DFT-PBE gives Na2MgGe (space group P63/mmc) a heat of formation of -0.2 eV/atom.
DFT-r2SCAN gives Cs2CuO2 (space group Ibam) a mass per unit volume of 5.34 g/cm^3, an energy relative to competing phases of 167 meV per atom and an energy of cohesion of 3.19 eV/atom.
DFT-r2SCAN gives TiTa2C2 (space group R-3m) a total magnetic moment per atom of 0.0 Bohr magnetons per atom.
DFT-r2SCAN predicts that KPt4Si4 (space group I4/m) has a volume per atom of 18 Å³ per atom.
r2SCAN+U gives Rb4Co3O8 (space group P-4) a heat of formation of -1.2 eV/atom.
r2SCAN+U gives LiCr2F6 (space group Pc) a mass per unit volume of 3.67 g/cm^3.
r2SCAN linear response, Monte Carlo predicts that RbFeO2 (space group I-42d) has an antiferromagnetic ordering temperature T_N from linear-response exchange parameters of 1022 K.
optB86b-vdW gives SiHF3 (space group R3m) a total magnetic moment per atom of 0.0 Bohr magnetons per atom.